Within HSE, BaCsSb (Pnma) is found to have a calculated band gap of 1.9 eV.